DFT results

a-SiO2 slab with 4.1 surface OH per nm², inhibitor layer of isopropanol (bound by iPrOH → C3H7O* + H*, opening a bond of the surface), surface cell area 1.45 nm², 0.7 molecules nm⁻² / r2SCAN+rVV10 (remark: one patch of a glass that a learned potential made; sensitive to the site; the slab has a lower form; this layer may not form) / HOMO level of the slab relative to vacuum -7.82 eV / lowest unoccupied eigenvalue of the slab, aligned to the vacuum level -1.45 eV